Computed values

Task: estimate the HSEsol result for W$_{2}$MoSi$_{3}$Ge$_{3}$ (C2, monoclinic) (remark: doubtful: it includes the strain energy of another functional's geometry).
Answer: energy of mixing from W2MoSi6 and W2MoGe6 in the C222 structure 27.80 meV/atom